Formula & Symmetry & System & Theory & Remark & Result \\
\hline
In7PAs4Sb2 & P1, triclinic & neutral P antisite on the As site (site 3 of 4), 28-atom cell, from the pure elements & LDA & doubtful: it includes the strain energy of another functional's geometry & defect formation energy 0.1 eV \\
Pt4SSe5Te2 & P1, triclinic & neutral S antisite on the Pt site (site 4 of 4), 24-atom cell & HISS & - & DOS near EF (about ±0.4 eV) 0.130 states/eV per atom \\